DFT results

DFT-r2SCAN predicts that PdSi(010) (MnP prototype) with randomly placed, subsequently annealed O atoms at an areal density of 8.0 per nm² (average of 2 samples, 137 Å² surface supercell) has a mean Pd-O bond length between added atoms and the substrate of 2.35 Å and a mean Si-O bond length between added atoms and the substrate of 1.65 Å.